Simulation summary

| formula | symmetry | case | functional | result | expt. |
|---|---|---|---|---|---|
| CuIn₃P₂S₂ | P-4m2 | at 300 K | r²SCAN | heat-carrier mean free path (median) 150 nm; median group velocity of heat-carrying phonons 2.4 km s⁻¹; median lifetime of heat-carrying phonons 70 ps | - |
| SnSbF5 | Cc | - | r²SCAN | phonon cutoff frequency 615 cm-1; zone-center wavenumber νLO of the highest longitudinal mode 615 cm-1; phonon band centre 212 cm-1; first-moment Debye temperature 406 K; largest gap in the vibrational density of states (VDOS) 70 cm-1; vibrational zero-point energy 39.4 meV atom⁻¹ | - |
| SrCl₂·6H₂O | P321 | - | r2SCAN and r2SCAN+rVV10 | refractive index for light polarized perpendicular to the c axis 1.557; n (E ∥ c) 1.507 | refractive index = 1.536 (trigonal, at 589 nm, in the basal plane), refractive index = 1.487 (at 589 nm, along c, 298 K) |
| CdBeTe₂ (cadmium beryllium telluride) | Pna2₁ | - | r2SCAN+rVV10 and r2SCAN | strongest IR peak position 430 cm-1; integrated molar absorption coefficient of the strongest IR band 180 km/mol; summed IR intensity ΣI_IR 1057 km/mol; maximum polar LO phonon wavenumber 465 cm-1 | - |